Calculated properties

We ran Boltzmann transport at a constant relaxation time (r2SCAN's bands fitted to HSE06's, with spin-orbit coupling) on orthorhombic ordered Sn₀.₅Ge₀.₅Se (space group Pmc2₁) (temperature: 600, bands: hse06, doping: 19) and found that its Seebeck coefficient at 600 K and a hole concentration of 10¹⁹ cm⁻³ in the constant relaxation time approximation is 409 uV/K, its transport effective mass at a hole density of 10¹⁹ cm⁻³ and 600 K is 0.62 m_e, its hole Fermi-surface complexity factor (carrier density 10¹⁹ cm⁻³, T = 600 K) is 2.7, its p-type PF_max (600 K, τ = 10 fs) is 25.8 μW/(cm K²), its peak thermoelectric power factor (PF) for holes along the most favourable axis at 600 K with a constant relaxation time of 10 fs is 39.2 μW/(cm K²) and its best-to-worst-axis S²σ ratio at 600 K, at the hole concentration that maximizes the best-axis S²σ is 2.8.

When rhombohedral ordered Bi₂Te₁.₅Se₁.₅ (space group R3m) (temperature: 600, bands: hse06, doping: 19) is calculated with Boltzmann transport at a constant relaxation time (r2SCAN's bands fitted to HSE06's, with spin-orbit coupling), the Seebeck coefficient at 600 K and a hole concentration of 10¹⁹ cm⁻³ in the constant relaxation time approximation is 283 uV/K, the transport effective mass at a hole density of 10¹⁹ cm⁻³ and 600 K is 0.26 m_e, the hole Fermi-surface complexity factor (carrier density 10¹⁹ cm⁻³, T = 600 K) is 6.0, the p-type PF_max (600 K, τ = 10 fs) is 30.1 μW/(cm K²), the peak thermoelectric power factor (PF) for holes along the most favourable axis at 600 K with a constant relaxation time of 10 fs is 36.2 μW/(cm K²) and the best-to-worst-axis S²σ ratio at 600 K, at the hole concentration that maximizes the best-axis S²σ is 2.0.